Computed values

At the r2SCAN meta-GGA level, C3 N1 Ti4 in #221 (wavelength: 633, thickness: 10) shows a CIE 1976 colour parameter b* of -6, a CIELAB chroma of 6, a solar absorption efficiency of a flat surface of 52 %, a visible light transmission (VLT) at 10 nm film thickness of 34 %, a spectral bandwidth of optical hyperbolicity of 0.00 eV and a difference in %R between polarizations (λ = 633 nm) of 0 points.